Simulation summary

Crystal, Space group, Case, Method, Remark, Result
HfZr2TiN4, No. 10, -, r²SCAN, -, lattice constant a 5.490 Å; unit-cell parameter b 3.180 Å; c 5.513 Å
CdSe, No. 225, "neutral H interstitial defect, 32-atom cell, Cd-rich", GGA-PBE, -, formation energy 0.61 eV
CoCuAl, No. 216, "(110) surface, 7.9 Å film", GGA-PBE, "doubtful: the cells may differ in a second way, such as a distortion that only some of them made, so their differences needn't come from the stated change", surface energy 0.95 J/m²
quartz-type GeO2, -, "(0001) surface, 5.6 Å film", GGA-PBEsol, doubtful: it includes the strain energy of another functional's geometry, surface energy 1.80 J/m²